Simulation summary

## Nb-Sn compound NbSn2 (space group I4/mmm)
AM05 results
density of states N(E) averaged over approximately EF ± 0.2 eV: 0.390 states/eV per atom
⟨vF⟩: 5.835 10⁵ m/s

## Fr3FeF6 (francium iron fluoride) (space group Fm-3m), (1 1 0)-oriented surface, film thickness 6.8 Å
HSE06 hybrid DFT results
magnetization M: 0.50 μ_B/atom

## Nb-Cr-Co compound NbCrCo (space group Amm2), neutral V_Cr (site 2 of 3), 36-atom host supercell
r2SCAN meta-GGA results
mean outward relaxation of the nearest neighbours around the defect: -0.039 Å
displacement d_max of the most displaced host atom: 0.071 Å

## IrN2 (space group P21/c), Sb substituting for Ir, 1 in 16
DFT-LDA results
remark: doubtful: it includes the strain energy of another functional's geometry
substitution energy: 1.75 eV